Calculations on CaMgZn2Al2 in P-3m1 (on the lattice of BaMgZn2Al2) with MS2 yield a density of states within about 0.2 eV of the Fermi level of 0.414 states/eV per atom.
With WC, we obtain for PdAg in P-6m2 a density of states within about 0.2 eV of the Fermi level of 0.490 states/eV per atom and a mean Fermi velocity of 6.547 10⁵ m/s.
Calculations on RuPd5 in P-62m with LDA yield a density of states within about 0.2 eV of the Fermi level of 1.924 states/eV per atom.
With r2SCAN+D3(BJ), we obtain for LiZrSe2 in P-3m1 a density of states within about 0.2 eV of the Fermi level of 0.390 states/eV per atom and a mean Fermi velocity of 5.379 10⁵ m/s.
With PBEsol+SOC, we obtain for CrAu3 in Pm-3m a density of states within about 0.2 eV of the Fermi level of 0.490 states/eV per atom, a largest spin moment on one atom of 3.695 μB and a largest orbital moment on one atom, in size of 0.038 μB.
Calculations on Ti2PtNiCu2Al2 in P-4m2 with HSE06 (remark: doubtful: the average over energy may be far from the value at the Fermi level itself, and can even change the other way) yield a density of states within about 0.2 eV of the Fermi level of 0.290 states/eV per atom.
With HSE06, we obtain for MgLaGe2 in P4/mmm (on the lattice of MgLaSn2) a density of states within about 0.2 eV of the Fermi level of 0.556 states/eV per atom and a mean Fermi velocity of 6.367 10⁵ m/s.
With HSE06, we obtain for NiSe2 in P-3m1 a density of states within about 0.2 eV of the Fermi level of 0.353 states/eV per atom and a mean Fermi velocity of 4.942 10⁵ m/s.
Calculations on SrPdAu4 in P-6m2 with vdW-DF-cx yield a density of states within about 0.2 eV of the Fermi level of 0.260 states/eV per atom.
Calculations on Ca3Al4Ga2 in P-62m with HISS (remark: doubtful) yield a density of states within about 0.2 eV of the Fermi level of 0.258 states/eV per atom.
Calculations on Al2Ni3As in R-3m (on the lattice of Mg2Ni3As) with PBEsol (remark: doubtful: the average over energy may be far from the value at the Fermi level itself, and can even change the other way) yield a density of states within about 0.2 eV of the Fermi level of 0.532 states/eV per atom.
Calculations on YCuMg5 in P4/mmm with r2SCAN-L yield a density of states within about 0.2 eV of the Fermi level of 0.615 states/eV per atom.
With r2SCAN+D3(BJ), we obtain for Sr2MgAlIn2 in Cm (+2.25% uniaxial strain along [010]) a density of states within about 0.2 eV of the Fermi level of 0.379 states/eV per atom, an energy relative to the unstrained cell of 3.309 meV/atom and a uniaxial stress, positive in tension of 1.570 GPa.
With MS-B86bl, we obtain for Zr2TiZn in P42/mmc a density of states within about 0.2 eV of the Fermi level of 0.988 states/eV per atom.
Calculations on TiRuNiAl in P4mm with vdW-DF-cx yield a density of states within about 0.2 eV of the Fermi level of 0.376 states/eV per atom and a mean Fermi velocity of 3.670 10⁵ m/s.
With HSE06, we obtain for Hf3Mn2Pd in P4/mmm a density of states within about 0.2 eV of the Fermi level of 0.185 states/eV per atom.
Calculations on Zr3MoSi2Ge2 in Pmm2 with HSE06 yield a density of states within about 0.2 eV of the Fermi level of 0.391 states/eV per atom.
Calculations on TaNi2Si2 in I4/mmm with HSEsol yield a density of states within about 0.2 eV of the Fermi level of 0.259 states/eV per atom.
Calculations on V4WRu in P4/mmm with OFR2 yield a density of states within about 0.2 eV of the Fermi level of 0.621 states/eV per atom.
Calculations on Co2AlSi in Fm-3m (-0.8% biaxial strain in the (110) plane) with vdW-DF2 yield a density of states within about 0.2 eV of the Fermi level of 0.341 states/eV per atom, a mean Fermi velocity of 5.366 10⁵ m/s, a spin polarisation near the Fermi level of 47.37 %, a largest spin moment on one atom of 0.617 μB, an energy relative to the unstrained cell of 1.499 meV/atom and a mean in-plane stress, positive in tension of -2.625 GPa.
With r2SCAN, we obtain for Pt6Te3Se in R3 (remark: doubtful) a density of states within about 0.2 eV of the Fermi level of 0.299 states/eV per atom.
Calculations on NiZnAl in Imma with HSE06 yield a density of states within about 0.2 eV of the Fermi level of 0.307 states/eV per atom.
With r2SCAN, we obtain for AuAsTe4 in C2/m (+1.5% uniaxial strain along [100]) a density of states within about 0.2 eV of the Fermi level of 0.508 states/eV per atom, an energy relative to the unstrained cell of 0.725 meV/atom and a uniaxial stress, positive in tension of 0.604 GPa.
Calculations on MoPt in Pmma (-2.4% biaxial strain in the (010) plane, other dimensions held) with MS-PBEl yield a density of states within about 0.2 eV of the Fermi level of 0.665 states/eV per atom, a mean Fermi velocity of 3.871 10⁵ m/s, an energy relative to the unstrained cell of 44.30 meV/atom and a mean in-plane stress, positive in tension of -20.63 GPa.